{"compound": "monoclinic Tl3OCl", "space_group": "#12", "method": "r²SCAN+rVV10", "mean distance between the oxygen site and the 6 closest atoms [Å]": 2.589}